Calculated properties

According to DD-PBE0 on HSE06 geometries, the Ti(Hf)–C(O) center in ferroelectric orthorhombic HfO2 (charge -1, spin 1/2, on the O site with 3 Hf at a mean 2.10 Å, about C1 symmetry, nucleus: O with 3 Hf at 2.08 to 2.18 Å and 1 Ti at 2.38 Å, 2.79 Å from the atom with the most spin) (remark: this charge is never the stable one; the electron may be partly the host's own) has an isotropic ¹⁷O HFCC of -19.2 MHz, a ¹⁷O dipolar hyperfine coupling T (A∥ = a_iso + 2T) of -4.44 MHz, an oxygen-17 quadrupole coupling constant (QCC) of -1.45 MHz and a spin density integrated over the atom's Voronoi cell of 0.033 electrons.

According to PBEsol on HSE06 geometries, the Li(i)–N(O) center in α-quartz SiO2 (charge -1, spin 1/2, about C1 symmetry, nucleus: O with 2 Si at 1.60 to 1.66 Å, 1.66 Å from the atom with the most spin) (remark: this charge is never the stable one) has an isotropic ¹⁷O HFCC of -79.8 MHz, a ¹⁷O dipolar hyperfine coupling T (A∥ = a_iso + 2T) of -2.91 MHz, an oxygen-17 quadrupole coupling constant (QCC) of -5.63 MHz and a spin density integrated over the atom's Voronoi cell of 0.035 electrons.

According to PBEsol on HSE06 geometries, the Sr(Zr)–Nb(Zr) center in monoclinic ZrO2 (charge -2, spin 1/2, about C1 symmetry, nucleus: O with 3 Zr at 2.07 to 2.34 Å and 1 Nb at 2.29 Å, 2.29 Å from the atom with the most spin) has an isotropic ¹⁷O HFCC of -0.03 MHz, a ¹⁷O dipolar hyperfine coupling T (A∥ = a_iso + 2T) of -2.96 MHz and a spin density integrated over the atom's Voronoi cell of 0.031 electrons.

At the PBEsol on HSE06 geometries level, the Zn(Al)–Zn(Al) center in α-Al2O3 (charge -1, spin 1/2, about C1 symmetry, nucleus: O with 3 Al at 1.82 to 1.92 Å and 1 Zn at 1.95 Å, 2.65 Å from the atom with the most spin) (remark: HSE06, which gave the structure, may spread the hole too far) shows an isotropic ¹⁷O HFCC of -2.62 MHz, a ¹⁷O dipolar hyperfine coupling T (A∥ = a_iso + 2T) of -3.79 MHz, an oxygen-17 quadrupole coupling constant (QCC) of 2.13 MHz and a spin density integrated over the atom's Voronoi cell of 0.021 electrons.

At the HSE06 level, C on O's site next to Ta on Hf's site in HfZrO4 (Pc) (polar orthorhombic phase, Hf and Zr in alternate (001) planes, charge 0, spin 1/2, on the O site with 2 Hf and 1 Zr at a mean 2.11 Å, about C1 symmetry, nucleus: O with 1 Hf at 2.13 Å, 2 Zr at 2.15 to 2.28 Å and 1 Ta at 2.21 Å, 2.73 Å from the atom with the most spin) (remark: this charge is never the stable one) shows an isotropic ¹⁷O HFCC of -22.7 MHz, a ¹⁷O dipolar hyperfine coupling T (A∥ = a_iso + 2T) of -6.31 MHz, an oxygen-17 quadrupole coupling constant (QCC) of -2.22 MHz, an EFG asymmetry parameter η of 0.23, a spin density integrated over the atom's Voronoi cell of 0.044 electrons and an integrated s spin density inside the atomic PAW sphere of 0.003 electrons.

At the r2SCAN on HSE06 geometries level, a Co(Y) center in cubic Y2O3 (charge +2, spin 3, on the Y site with 6 O at a mean 2.28 Å, about C1 symmetry, nucleus: O with 1 Co at 1.85 Å and 3 Y at 2.47 to 2.59 Å, 1.85 Å from the atom with the most spin) (remark: a lower, rearranged state exists; in a test radical the isotropic part was over 25% off the all-electron value) shows an isotropic ¹⁷O HFCC of -15.6 MHz and a ¹⁷O dipolar hyperfine coupling T (A∥ = a_iso + 2T) of -1.57 MHz.

At the DD-PBE0 on HSE06 geometries level, a Rh(Ge) center in tetragonal GeO2 (charge 0, spin 1/2, about D2h symmetry, nucleus: O with 3 Ge at 1.88 to 1.91 Å, 3.93 Å from the atom with the most spin, mean of 8 alike) shows an isotropic ¹⁷O HFCC of -0.62 MHz, a ¹⁷O dipolar hyperfine coupling T (A∥ = a_iso + 2T) of -0.58 MHz, an oxygen-17 quadrupole coupling constant (QCC) of 7.99 MHz and a spin density integrated over the atom's Voronoi cell of 0.002 electrons.

According to DD-PBE0 on HSE06 geometries, a Co(Ti) center in anatase (TiO2) (charge +2, spin 3/2, about C1 symmetry, nucleus: O with 3 Ti at 1.91 to 2.00 Å, 4.19 Å from the atom with the most spin) (remark: a lower, rearranged state exists) has an isotropic ¹⁷O HFCC of -1.92 MHz, a ¹⁷O dipolar hyperfine coupling T (A∥ = a_iso + 2T) of -1.83 MHz, an oxygen-17 quadrupole coupling constant (QCC) of -1.09 MHz and a spin density integrated over the atom's Voronoi cell of 0.030 electrons.